Simulation summary

| formula | symmetry | theory | result |
|---|---|---|---|
| Sc2Mn2Si2C | I4/mmm | r2SCAN meta-GGA | mean atomic volume 15 A^3/atom |
| intermetallic Tm2NiSn6 | Cmmm | r2SCAN meta-GGA | C11 139 GPa; C12 38.4 GPa; C13 61.2 GPa; C22 112 GPa; C23 37.7 GPa; C33 123 GPa |
| strontium rhenium nitride (SrReN3) | C2/c | r2SCAN shifted to the HSE06 gap | refractive index n (λ → ∞) 2.46; ε_inf 6.03; refractive index n (λ = 589 nm) 2.65; birefringence Δn at long wavelengths 0.153; birefringence Δn at 589 nm 0.234; constringence 8.3 |
| K2Cu5Te5 | Cmcm | r2SCAN+rVV10 | C44 9.6 GPa; C55 9.8 GPa; C66 14.8 GPa |
| intermetallic ScIrGa4 | Cmcm | r2SCAN meta-GGA | Ga 4p electron count per atom (filled states) 2.1; centre of gravity of the occupied Ga 4p states with respect to the Fermi energy -3.88 eV |
| EuGeBr4 | C2 | r2SCAN+rVV10 | mean atomic volume 33 A^3/atom |
| rubidium thallium bromide (RbTlBr4) | Pnna | r2SCAN+rVV10 | Rb 4p electron count per atom (filled states) 6.0; centre of gravity of the occupied Rb 4p states with respect to the top of the valence band -8.84 eV; Tl 6s electron count per atom (filled states) 1.1; centre of gravity of the occupied Tl 6s states with respect to the top of the valence band -5.58 eV; Tl 6p electron count per atom (filled states) 1.4; Br 4p electron count per atom (filled states) 5.4 |
| grumiplucite (Bi2HgS4) | C2/m | r2SCAN shifted to the HSE06 gap with spin–orbit coupling | refractive index at 589 nm for light polarized along c 3.85; RI (589 nm, ⊥ bc plane) 4.23; b-axis refractive index at 589 nm 4.48 |
| intermetallic ErCuAl | P-62m | r2SCAN meta-GGA | C_abs/V of a small sphere in water (400–700 nm) 16 μm²/μm³; C_abs/V of a small sphere in water (700–1350 nm) 5.6 μm²/μm³ |
| cesium indium bromide (CsInBr3) | P-1 | r2SCAN+rVV10 | E_f -1.4 eV atom⁻¹ |
| GaTeSe2 | P1 | r2SCAN+rVV10 | Ga 4s electron count per atom (filled states) 1.1; centre of gravity of the occupied Ga 4s states with respect to the top of the valence band -7.23 eV; Ga 4p electron count per atom (filled states) 1.8; Te 5s electron count per atom (filled states) 1.9; centre of gravity of the occupied Te 5s states with respect to the top of the valence band -10.60 eV; Te 5p electron count per atom (filled states) 3.9 |
| intermetallic RhPdGaAl | P4mm | r2SCAN meta-GGA | mean atoms-in-molecules (AIM) charge on Rh -1.49 e; mean atoms-in-molecules (AIM) charge on Pd -1.09 e; mean atoms-in-molecules (AIM) charge on Ga 0.58 e; mean atoms-in-molecules (AIM) charge on Al 1.99 e |
| intermetallic MgAg6Al2 | C2/c | r2SCAN meta-GGA | Ag 4d PDOS at E_F (states/eV/Ag atom) 0.037; Al 3p PDOS at E_F (states/eV/Al atom) 0.37 |
| Nb4ZnGeC2 | P-6m2 | r2SCAN meta-GGA | E_f -0.5 eV atom⁻¹ |
| thallium thulium neptunium sulfide (Tl3Tm3NpS8) | R-3m | r2SCAN+rVV10 | DOS effective mass m_d* of the conduction band 7.7 m_0; effective conduction band density of states (300 K) 5.3e+20 cm⁻³; ΔE to next CB (same spin) 0.03 eV; hole effective mass 0.41 m_0; hole DOS effective mass 0.48 m_0; effective valence band density of states (300 K) 8.4e+18 cm⁻³ |
| antiperovskite Mn3AgN | - | r2SCAN meta-GGA | elastic shear modulus 88.9 GPa; modulus of elasticity in tension 218 GPa; Poisson coefficient 0.23; crystal density 7.31 g cm⁻³; bulk modulus (K) 133 GPa; universal anisotropy index (5G_V/G_R + K_V/K_R − 6) 0.00 |
| Rb2CaCe2Se6 | C2/m | r2SCAN+rVV10 | b-axis hole mass m_h,b 1.6 m_0; m_h* (4° from a) 2.3 m_0; hole effective mass at 4° from the c* axis 5.7 m_0 |
| manganese gallium chromium sulfide (MnGaCr4S8) | F-43m | r2SCAN meta-GGA | Im ε_inter at ħω = 0.5 eV 1.8; Im ε_inter at ħω = 0.75 eV 3.5; Im ε_inter at ħω = 1 eV 3.1; Im ε_inter at ħω = 1.25 eV 0.50; Im ε_inter at ħω = 1.5 eV 0.58; Im ε_inter at ħω = 2 eV 3.1 |
| intermetallic WGaAl4 | P6322 | r2SCAN meta-GGA | C_abs/V of a small sphere in water (400–700 nm) 6.7 μm²/μm³; C_abs/V of a small sphere in water (700–1350 nm) 3.2 μm²/μm³ |
| MgAuO2 | Cmmm | r2SCAN meta-GGA | E_f -1.5 eV atom⁻¹ |
| rubidium scandium zirconium telluride (Rb2Sc2ZrTe6) | C2/m | r2SCAN+rVV10 | distance between the nearest zirconium and tellurium atoms 2.91 angstrom; distance between the nearest scandium and tellurium atoms 2.93 angstrom; distance between the nearest rubidium and tellurium atoms 3.59 angstrom |
| LaAgP2Se6 | P-31c | r2SCAN with spin–orbit coupling | valence-band spin splitting 0.00 meV; VB spin-splitting coefficient α 0.00 eV Å; conduction-electron spin splitting 0.00 meV; spin-splitting coefficient α_CB 0.00 eV Å |
| potassium nickel plutonium sulfide (KNiPuS3) | Cmcm | r2SCAN meta-GGA | E above hull 4 meV atom⁻¹; atomization energy per atom 4.42 eV atom⁻¹; crystal density 5.14 g cm⁻³; formation energy E_f calculated with spin–orbit coupling (SOC) -1.488 eV atom⁻¹ |
| Cu2ZrSi | Cmcm | r2SCAN meta-GGA | Bader volume averaged over Cu sites 14.0 Å^3; Bader volume averaged over Zr sites 13.9 Å^3; Bader volume averaged over Si sites 16.2 Å^3 |
| intermetallic LiCu2Sn | P63/mmc | r2SCAN meta-GGA | real part of the dielectric constant at a wavelength of 633 nm 1.6; absorptive part ε_2 of the complex permittivity for 633 nm light 5.8 |
| magnesium cobalt tungsten oxide (Mg2CoWO6) | P21/c | r2SCAN+U | E_f -2.3 eV atom⁻¹ |
| rubidium dysprosium uranium sulfide (Rb4DyU3S8) | R-3m | r2SCAN+rVV10 | magnetic moment at the dysprosium sites with 4f moments omitted 0.04 Bohr magnetons; magnetic moment at the uranium sites with 4f moments omitted 2.55 Bohr magnetons |
| Cu3GeSeS3 | Cm | r2SCAN meta-GGA | spectral width of the indefinite-permittivity range 0.00 eV; average interband ε₂ between 800 and 2500 nm 4.4 |
| intermetallic Ti3V2Zn | P4/mmm | r2SCAN meta-GGA | elastic shear modulus 60.1 GPa; modulus of elasticity in tension 155 GPa; Poisson coefficient 0.29; crystal density 5.41 g cm⁻³; bulk modulus (K) 121 GPa; universal anisotropy index (5G_V/G_R + K_V/K_R − 6) 0.67 |
| strontium rhodium tin silicide (SrRh6Sn3Si) | P-6m2 | r2SCAN meta-GGA | spectral width of the indefinite-permittivity range 0.00 eV; average interband ε₂ between 800 and 2500 nm 37 |
| intermetallic Mg3Al | Pm-3m | r2SCAN meta-GGA | C11 78.3 GPa; C12 33.4 GPa; C44 31.9 GPa |
| intermetallic Sc6PdIn3 | P21/m | r2SCAN meta-GGA | Bader volume averaged over Sc sites 13.8 Å^3; Bader volume averaged over Pd sites 34.1 Å^3; Bader volume averaged over In sites 34.5 Å^3 |